First-principles data

Calculations on K₂CeO₃ in No. 12 with the study of doping limits (r2SCAN, against HSE06's band edges) yield a VBM-referenced Fermi energy at the hole-doping limit of 1.13 eV and an n-type pinning energy below the CBM of 0.05 eV.